DFT results

compound & symmetry & functional & result \\
\hline
Ca2Li3Pb3Yb & P-6m2, #187 & r2SCAN & resistivity × MFP, worst axis 111 ×10⁻¹⁶ Ω m² \\
CrCuMn2N & P-4m2, #115 & r2SCAN & resistivity × MFP, worst axis 51.1 ×10⁻¹⁶ Ω m² \\
B4Nb3Ru10Y3 & Amm2, #38 & r2SCAN & resistivity × MFP, worst axis 24.0 ×10⁻¹⁶ Ω m² \\
H6PdRhSr2 & I4/mmm, #139 & r2SCAN & resistivity × MFP, worst axis 46.1 ×10⁻¹⁶ Ω m² \\
tetragonal perovskite CrO3Sr & - & r2SCAN+U & resistivity × MFP, worst axis 219 ×10⁻¹⁶ Ω m² \\
AuSb2 & Pnnm, #58 & r2SCAN+rVV10 & resistivity × MFP, worst axis 19.1 ×10⁻¹⁶ Ω m² \\
Ga4Ni2Ti3 & C2/m, #12 & r2SCAN & resistivity × MFP, worst axis 32.0 ×10⁻¹⁶ Ω m²; current spin polarization -13 % \\
Ag12InZn3 & P4/mmm, #123 & r2SCAN & resistivity × MFP, worst axis 12.0 ×10⁻¹⁶ Ω m² \\
AlGd2Ni2 & Immm, #71 & r2SCAN & resistivity × MFP, worst axis 20.8 ×10⁻¹⁶ Ω m² \\
As7Rh12Sr2 & P-6, #174 & r2SCAN & resistivity × MFP, worst axis 33.6 ×10⁻¹⁶ Ω m² \\
Fe2Ni3Pt2 & C2/m & r2SCAN & resistivity × MFP, worst axis 12.9 ×10⁻¹⁶ Ω m²; current spin polarization 59 % \\
Ti2Ru5SiB2 & P4/mbm & r2SCAN & resistivity × MFP, worst axis 32.6 ×10⁻¹⁶ Ω m² \\
FeV4W3 & P4/mmm, #123 & r2SCAN & resistivity × MFP, worst axis 22.7 ×10⁻¹⁶ Ω m² \\
CoRhSi & Cmcm, #63 & r2SCAN & resistivity × MFP, worst axis 26.4 ×10⁻¹⁶ Ω m² \\
Au7Pd4Y & P-1, #2 & r2SCAN & resistivity × MFP, worst axis 18.2 ×10⁻¹⁶ Ω m² \\
Al5HfPt & P4/mmm, #123 & r2SCAN & resistivity × MFP, worst axis 25.3 ×10⁻¹⁶ Ω m² \\
La4RhZn3 & P4/mmm, #123 & r2SCAN & resistivity × MFP, worst axis 22.6 ×10⁻¹⁶ Ω m² \\
Ag4Ba3 & C2/m, #12 & r2SCAN & resistivity × MFP, worst axis 37.8 ×10⁻¹⁶ Ω m² \\
B4Mn3MoW2 & Amm2, #38 & r2SCAN & resistivity × MFP, worst axis 30.1 ×10⁻¹⁶ Ω m² \\
Ca2Ni12Ge7 & P-6 & r2SCAN & resistivity × MFP, worst axis 27.3 ×10⁻¹⁶ Ω m² \\
Ag3S6SnY2 & C2/m, #12 & r2SCAN & resistivity × MFP, worst axis 120 ×10⁻¹⁶ Ω m² \\
YAg2Al2 & P4/nmm & r2SCAN & resistivity × MFP, worst axis 14.0 ×10⁻¹⁶ Ω m² \\
TaCrAl & Amm2 & r2SCAN & resistivity × MFP, worst axis 40.6 ×10⁻¹⁶ Ω m² \\
Ga6MgZn & P4/mmm, #123 & r2SCAN & resistivity × MFP, worst axis 8.79 ×10⁻¹⁶ Ω m² \\